First-principles data

Crystal; Functional; Remark; ΔE_seg (reference: same defect in bulk CuAl2, negative = segregation favored) [eV]
diffusion of the pair of substitutional P and a vacancy on Al sites along the (112)[1-10] symmetric tilt grain boundary in θ-CuAl2; RPBE; not checked against measurements; -0.88